| Compound | Symmetry | Case | Method | Lowest optical phonon at the zone centre (negative if imaginary) [cm⁻¹] |
|---|---|---|---|---|
| As1 Sb1 U1 | P4/nmm | - | GGA-PBEsol | 50.59 |
| Bi2 Cu2 O4 S1 Se1 Zr1 | Cmcm | - | MACE-MPA-0 (machine-learned potential) | -162.4 |
| Hf5Bi4 | I4/m | - | GGA-PBEsol | 34.28 |
| MoP | P63/mmc | +1% biaxial strain in the (0001) plane | GGA-PBEsol | 176.1 |